Calculated properties

According to HSE06, a neutral aluminum antisite on the magnesium site in tetragonal MgZr2Al (space group P4/mmm) (simulation box of 36 atoms) has a density of states within about 0.4 eV of the Fermi energy of 0.598 states/eV per atom.

At the HSE06 level, the (10-10) surface of Zr3RhCo2Ga3 (space group P-62m) (18.0 Å film) shows a density of states within about 0.2 eV of the Fermi energy of 0.490 states/eV per atom.